Calculated properties

At the rev-vdW-DF2 level, an ordered monolayer of the alkyne C10H18 (R-C≡CH → RCC* + ½ H2, R = octyl) on bare (111)-oriented copper surface (1-molecule cell, 3.64 molecules/nm²) (remark: this kind of calculation missed its lab check) shows a SAM thickness (uncoated surface's top atom to molecules' top atom, H atoms excluded) of 8.4 Å. At the r²SCAN+rVV10//rev-vdW-DF2 level, Pt(CH₃)₂(CO)* → Pt(CH₃)₂* + CO* on Si-terminated PtSi(011) (b < a < c) (remark: this method puts whole depositions too far uphill; a pose with a barely broken bond is lower) shows a ΔrE for separately adsorbed species of -0.03 eV. At the PBE0-D3(BJ)//ωB97X-D3(BJ) level, the product complex of the gas-phase reaction Hf(N(CH3)2)4 + cyclo[NHSiH2NHSiH2] → Hf(cyclo[NSiH2NHSiH2])(N(CH3)2)3 + HN(CH3)2 (singlet; second reactant: a molecular model of a silazane ring of two Si; surface modeled: silicon nitride) (remark: not checked against measurements; a structure keeps a stray imaginary mode) shows an enthalpy relative to the separated reactants at 298 K of -98.4 kJ mol⁻¹. According to HSE06 on r²SCAN geometries, an O atom (neighbours Ga at 1.84 Å (which has 5 O), Ga at 1.85 Å (3 O), Zn at 2.04 Å (5 O); 3.39 Å from the defect) at an O vacancy holding two H (charge +1; as H2; the missing O was bonded to 3 Ga; nearest metals Ga at 1.7 Å, Ga at 2.6 Å, Ga at 2.8 Å, Ga at 2.9 Å and Ga at 3.4 Å) in non-crystalline Ga-Zn oxide of metal composition Ga:Zn = 5:1 (remark: a learned potential made the glass; this form is never the stable one in HSE06) has an integrated s spin density within the atom's PAW sphere of 0.008 electrons and a p contribution to the atom's net spin in its projector augmented-wave (PAW) sphere of 0.061 electrons. At the HSE06 on r²SCAN geometries level, an O atom (bonded to 1 Ga and 2 Zn; 1.86 Å from the defect) at an O vacancy holding two H (charge +2; as one H on metal and a hydroxyl; the missing O was bonded to 2 In and 2 Zn; nearest metals Zn at 1.8 Å, In at 2.1 Å, In at 2.4 Å, Zn at 3.0 Å and Ga at 3.4 Å) in amorphous In-Ga-Zn-O (In:Ga:Zn = 1:1:2) (remark: such values missed their lab check; a learned potential made the glass) shows a ¹⁷O quadrupole coupling constant (C_Q) of 5.60 MHz. According to r²SCAN+rVV10//rev-vdW-DF2, the reaction 16/3 Al3Sc(s) + Sc(Me-amd)3(g) → 4 Al4C3(s) + 1/3 ScH2(s) + 6 ScN(s) + 79/6 H2(g) (Me-amd: N,N'-dimethylacetamidinate) (remark: this method missed its lab check, putting depositions too far uphill) has a ΔE_elec of reaction of -15.40 eV, a Gibbs free energy of reaction at 200 °C and 1 bar partial pressure of each gas of -24.06 eV, a Gibbs free energy of reaction at 300 °C and 1 bar partial pressure of each gas of -25.18 eV and a Gibbs free energy of reaction at 400 °C and 1 bar partial pressure of each gas of -26.34 eV. According to RPBE//r²SCAN+rVV10, the reaction H(g) + H* → H2(g) (abstraction by a radical) at a surface Si atom on H-terminated Si(001)-(2×1) under −3.0% in-plane strain (slab model with a 2.22 nm² lateral cell) (remark: r2SCAN+rVV10 missed its lab check on barriers; no saddle was found) has an overall barrier height, largest energy difference between any state and a later, higher one, counting desorption of 0.00 eV. According to r²SCAN, the fcc Cu(111) / 1 atomic plane of hcp Ti(0001) / fcc Cu(111) junction (bottom-up layer order, 4:3:4 surface meshes in the common cell, largest strain 0.4%, in-plane misorientation of close-packed rows 30° between layers 1 and 2 and 30° between layers 2 and 3, twinned electrodes) (remark: an idealized interface; a layer is distorted or partly rebuilt) has a Cu–Ti interlayer distance (Cu underneath) of 2.39 Å and a minimum Cu-Ti distance between the bottom Cu layer and the Ti layer of 2.58 Å. According to PBEsol ΔSCF on r²SCAN+rVV10 geometries, a surface Ru atom (bonded to H, 6 Al and 4 Ru; level with the adsorbate-free surface's top heavy atom) beside intact adsorbed SiMe3(NMe2) on clean (110) surface of RuAl (1.00 nm⁻² coverage) (remark: its lab check passed, but had no case like this; its calibration, in a metal, may not carry over) has a Ru 3d5/2 binding energy (referenced to the Fermi level, calibrated to one measured line) of 278.63 eV. At the PBE0-D3(BJ)//ωB97X-D3(BJ) level, the gas-phase dissociative electron attachment e⁻ + BH2(OMe) → BH(OMe) + H⁻ (remark: not checked against measurements) shows an Eth (thermochemical, 0 K) of 3.67 eV. According to RPBE//rev-vdW-DF2, layer of N adatoms on the Si-terminated (110) surface of Mo₅Si₃ (slab area 1.01 × 10⁻¹⁴ cm² per cell) (remark: not checked against measurements; the surface itself rearranges; lies above a mixture of thinner and denser layers in rev-vdW-DF2) has a mean reaction energy per adsorbate for forming the adlayer from N₂(g), at 9.9 nm⁻² of -0.04 eV, a mean reaction energy per adsorbate for forming the adlayer from N₂(g), at 11.9 nm⁻² of -0.18 eV, a mean reaction energy per adsorbate for forming the adlayer from N₂(g), at 13.9 nm⁻² of -0.23 eV and a mean reaction energy per adsorbate for forming the adlayer from N₂(g), at 16.9 nm⁻² of -0.11 eV. At the r²SCAN level, an In atom (bonded to 4 O; to 5 O without the defect; 2.65 Å from the defect) at an O vacancy holding one H (charge +1; as H on metal; the missing O was bonded to 1 In and 3 Zn; nearest metals Zn at 1.9 Å, Zn at 1.9 Å, Zn at 2.5 Å, In at 2.7 Å and In at 3.3 Å) in amorphous In-Zn oxide (In:Zn = 1:3) (remark: such values missed their lab check, which had only other elements; a learned potential made the glass; the structure isn't a minimum in HSE06) shows a ¹¹⁵In quadrupolar coupling constant C_Q of -241 MHz and an EFG asymmetry parameter η of 0.78. At the r²SCAN level, an O atom (bonded to 3 In and 1 Zn; to 3 In without the defect; 3.78 Å from the defect) at interstitial H (charge -1; as H on metal; nearest metals Zn at 1.6 Å, In at 2.1 Å, Ga at 2.7 Å, In at 2.8 Å and In at 3.3 Å) in amorphous In-Ga-Zn-O (In:Ga:Zn = 2:2:1) (remark: such values missed their lab check; a learned potential made the glass; usually not the lowest form at this charge; includes a lasting rearrangement of the glass) shows a ¹⁷O quadrupole coupling constant (C_Q) of -3.27 MHz and an EFG asymmetry parameter η of 0.73. At the rev-vdW-DF2 level, the reaction Ru(Me-amd)(CO)2* → Ru(CO)2* + Me-amd* on Ru/Si-terminated CsCl-type RuSi(110) (Me-amd: N,N'-dimethylacetamidinate) (remark: this method puts whole depositions too far uphill) shows a ΔrE for separately adsorbed species of 0.17 eV. According to LAK on r²SCAN geometries, a Ga atom (neighbours O at 1.86, 1.92, 1.95, 1.96 and 2.07 Å; nearest metal Ga at 2.87 Å; 4.39 Å from the defect) at interstitial H (charge 0; as a hydroxyl; nearest metals Ga at 2.1 Å, Ga at 2.4 Å, Ga at 2.6 Å, Ga at 2.9 Å and Ga at 3.4 Å) in amorphous Ga₂O₃ (remark: not checked against measurements; a learned potential made the glass; the isotropic part lacks core polarization; this form is never the stable one in HSE06) has an isotropic ⁶⁹Ga hyperfine interaction A_iso of 22.8 MHz, a ⁶⁹Ga principal HFCC (smallest in magnitude) of 21.1 MHz, a principal ⁶⁹Ga hyperfine coupling constant of intermediate magnitude of 22.2 MHz and a gallium-69 principal hyperfine parameter A of largest magnitude of 25.3 MHz. At the PBE0-D3(BJ) level, the gas-phase reaction Cu(hfac)(N2) → Cu(hfac) + N2 (hfac: hexafluoroacetylacetonato) shows an initial-state Cu-N bond length for the ligand that is lost of 1.807 Å, a summed Wiberg-Mayer bond order to the departing ligand of 0.44, a relaxed force constant (1/compliance constant) of the scissile bond of 188 N/m, a total Bader charge of the departing ligand in the reactant complex of -0.09 e and a vertical electronic dissociation energy (unrelaxed fragments) of 102 kJ mol⁻¹. At the r²SCAN level, Zn at the Σ3 (112)[11̄0] twin (coherent, symmetric tilt) in bcc Mo (substitutional at Mo site, 1.37 solute atoms/nm²) shows a minimum Zn-Mo distance of 2.69 Å, a Bader charge of the Zn solute of -0.20 e and a segregation-induced normal expansion of the grain boundary, relative to the undecorated boundary of -0.02 Å. At the r²SCAN+rVV10 level, the reaction C2H2N3* + H* → triazole at a full inhibitor layer of 1,2,4-triazole (bound by triazole + OH* → C2H2N3* + H2O; 4.2 per nm²) on amorphous HfO2 with 6.7 OH per nm² (1.19 nm² cell) (remark: this method missed its lab check on layers' densities and losses; one patch of a glass that a learned potential made; other bonds change too) shows an activation barrier of 1.21 eV, a reaction energy ΔE, products in the adsorbed state of 0.36 eV, an overall reaction energy to the desorbed, non-interacting products of 1.97 eV and a desorption energy of the gaseous by-product of 1.61 eV. At the optB88-vdW//rev-vdW-DF2 level, AlHI₂(ads) → AlHI(ads) + I(ads) on Al-terminated γ-TiAl(110) (remark: the same calculation in rev-vdW-DF2 missed its lab check) shows a transition-state energy relative to the adsorbed reactant of 0.21 eV and a saddle-point energy with respect to the gaseous reactant of -2.04 eV. According to LAK on r²SCAN geometries, a Ga atom (neighbours O at 1.87, 1.91, 1.92, 2.01 and 2.06 Å; nearest metal Ga at 3.11 Å; 3.82 Å from the defect) at interstitial H (charge 0; as H on metal; nearest metals Zn at 1.8 Å, Ga at 2.6 Å, Ga at 2.7 Å, Ga at 2.8 Å and Ga at 2.9 Å) in non-crystalline Ga-Zn oxide of metal composition Ga:Zn = 1:1 (remark: a learned potential made the glass; the isotropic part lacks core polarization; this form is never the stable one in HSE06) has an isotropic ⁶⁹Ga hyperfine interaction A_iso of -18.2 MHz, a ⁶⁹Ga principal HFCC (smallest in magnitude) of -17.2 MHz, a principal ⁶⁹Ga hyperfine coupling constant of intermediate magnitude of -18.7 MHz and a gallium-69 principal hyperfine parameter A of largest magnitude of -18.7 MHz. At the transition-state theory on r²SCAN+rVV10 level, the reaction C3H9Si* + H2 → C3H10Si + H* at a full inhibitor layer of (dimethylamino)trimethylsilane (bound by SiMe3(NMe2) + H* → SiC3H9* + C2H7N; 2.0 per nm²) on β-Si3N4(0001) with 6.0 OH and 6.0 NH per nm² (1.50 nm² cell, gas at 10 Pa) (remark: this method missed its lab check on layers' densities and losses; the slab has a lower form) shows an Arrhenius activation energy for reaction from the adsorbed state (250 °C) of 2.60 eV, a log10 of the prefactor of the reaction from the adsorbed state in s⁻¹ at 250 °C of 9.4, a base-10 logarithm of the unimolecular rate constant from the adsorbed state in s⁻¹ at 250 °C of -15.6, a log10 of the backward rate constant (s⁻¹) at 250 °C of -2.5, an Arrhenius activation energy for desorption of the gaseous product at 250 °C of 0.33 eV and a log10 of the pre-exponential factor for product desorption in s⁻¹ at 250 °C of 15.8. According to r²SCAN+rVV10, HfF₄ on O-precovered W(110) (half monolayer, threefold hollows, 2×1 periodicity) (molecularly adsorbed at 0.88 per nm²) (remark: not checked against measurements) has an adsorption energy (negative if bound) of -1.68 eV. At the r²SCAN+rVV10//rev-vdW-DF2 level, Cl elimination from adsorbed cyclo[CH(SiCl₃)CHCHCHCH] to adsorbed cyclo[CH(SiCl₂)CHCHCHCH] plus adsorbed Cl on the Si-terminated Mo₃Si(110) surface (remark: the same calculation in rev-vdW-DF2 missed its lab check; DFT didn't follow the whole path) shows a transition-state energy relative to the adsorbed reactant of 0.70 eV and a saddle-point energy with respect to the gaseous reactant of -0.12 eV. At the r²SCAN+rVV10 level, the reaction RuO4 → RuO3(H)* + O(H)* (in which its Ru-O bond parts, with what it took from the surface in brackets) on 4H-SiC(0001), with one H on each top Si atom (0.98 nm² cell) (remark: a structure isn't fully relaxed; on the hexagonally stacked one of this polytype's two terraces) shows a length of the new O-Si bond in the product (shorter of two) of 1.63 Å, a length of the new O-Si bond in the product (longer of two) of 1.67 Å, a length of the new O-H bond in the product (shorter of two) of 0.96 Å and a length of the new O-H bond in the product (longer of two) of 0.97 Å.